{"formula": "Ga4GeSb2Te", "sg": "I-42m, no. 121", "case": "(102)-oriented surface", "xc": "r2SCAN+rVV10", "ionization potential [eV]": 4.79}
{"formula": "Ag2O4SiZn", "sg": "Pc, no. 7", "case": "(010)-oriented surface", "xc": "r2SCAN meta-GGA", "ionization potential [eV]": 5.68}
{"formula": "Ba3Bi2S4Te2", "sg": "R-3m, no. 166", "case": "(0001)-oriented surface", "xc": "r2SCAN+rVV10", "ionization potential [eV]": 6.13}
{"formula": "silver tetrathiophosphate", "sg": "Pmn2_1, no. 31", "case": "(010)-oriented surface", "xc": "r2SCAN meta-GGA", "ionization potential [eV]": 5.67}
{"formula": "double perovskite Ba2MoO6Zn", "case": "(110)-oriented surface", "xc": "r2SCAN meta-GGA", "ionization potential [eV]": 5.64}
{"formula": "Ba2Bi2O5", "sg": "P2_1/c, no. 14", "case": "(100)-oriented surface", "xc": "r2SCAN+rVV10", "ionization potential [eV]": 5.01}
{"formula": "Cs4SrH6", "sg": "R-3c", "case": "(11-20) surface", "xc": "r2SCAN meta-GGA", "ionization potential [eV]": 3.69}
{"formula": "BeAl2O4", "sg": "Pnma", "case": "(121) surface", "xc": "r2SCAN+rVV10", "ionization potential [eV]": 7.21}
{"formula": "LaO6RhTe", "sg": "P-31c, no. 163", "case": "(10-12)-oriented surface", "xc": "r2SCAN meta-GGA", "ionization potential [eV]": 5.05}
{"formula": "Cd4BeS5", "sg": "I-4", "case": "(210) surface", "xc": "r2SCAN+rVV10", "ionization potential [eV]": 6.35}
{"formula": "AgPbBr3", "sg": "Cmcm", "case": "(010) surface", "xc": "r2SCAN+rVV10", "ionization potential [eV]": 6.62}
{"formula": "Sr2GeO4", "sg": "P21/c", "case": "(10-1) surface", "xc": "r2SCAN meta-GGA", "ionization potential [eV]": 5.76}
{"formula": "LaScO3", "sg": "R-3c", "case": "(10-14) surface", "xc": "r2SCAN meta-GGA", "ionization potential [eV]": 6.02}
{"formula": "LiNiNbO4", "sg": "P4322", "case": "(110) surface", "xc": "r2SCAN meta-GGA", "ionization potential [eV]": 5.85}
{"formula": "Pb4S3Se", "sg": "R-3m, no. 166", "case": "(01-18)-oriented surface", "xc": "r2SCAN meta-GGA", "ionization potential [eV]": 4.66}
{"formula": "Ra4ZrO6", "sg": "R-3c", "case": "(11-20) surface", "xc": "r2SCAN meta-GGA", "ionization potential [eV]": 3.34}
{"formula": "Na2Pb2S3", "sg": "R-3m, no. 166", "case": "(0001)-oriented surface", "xc": "r2SCAN+rVV10", "ionization potential [eV]": 3.13}
{"formula": "gallium sesquisulfide", "sg": "R-3m, no. 166", "case": "(0001)-oriented surface", "xc": "r2SCAN+D4", "ionization potential [eV]": 6.86}
{"formula": "Ge3S2Te", "sg": "C2/m, no. 12", "case": "(001)-oriented surface", "xc": "r2SCAN+rVV10", "ionization potential [eV]": 4.36}
{"formula": "Li2ZnSnS4", "sg": "I-42m", "case": "(001) surface", "xc": "r2SCAN+rVV10", "ionization potential [eV]": 4.68}
{"formula": "Mg2In2Te5", "sg": "C2", "case": "(40-3) surface", "xc": "r2SCAN meta-GGA", "ionization potential [eV]": 5.72}
{"formula": "MgZn3Te4", "sg": "I-42m", "case": "(102) surface", "xc": "r2SCAN meta-GGA", "ionization potential [eV]": 5.58}
{"formula": "Cu2MgS4Si", "sg": "I-42m, no. 121", "case": "(001)-oriented surface", "xc": "r2SCAN+rVV10", "ionization potential [eV]": 5.13}
{"formula": "Cd4Se3Te", "sg": "I-42m, no. 121", "case": "(102)-oriented surface", "xc": "r2SCAN meta-GGA", "ionization potential [eV]": 5.82}